DFT results

Within DFT-PBE, a (0001)-oriented hexagonal-diamond Ge surface (16.8 Å thick hydrogen-passivated film) is found to have a z_max − z_min of the non-H nuclei in the slab of 14.12 Å and a smallest separation between two non-hydrogen atoms of 2.476 Å. The (110) surface of diamond cubic Si [Fd-3m] (3.8 Å film, hydrogen-capped) was studied in DFT-PBEsol, where its z_max − z_min of the non-H nuclei in the slab equals 1.893 Å and its smallest separation between two non-hydrogen atoms equals 2.342 Å. Within DFT-r2SCAN, a (112̄0)-oriented wurtzite Si₀.₅Ge₀.₅ surface (9.8 Å thick hydrogen-passivated film) is found to have a z_max − z_min of the non-H nuclei in the slab of 7.754 Å and a smallest separation between two non-hydrogen atoms of 2.382 Å.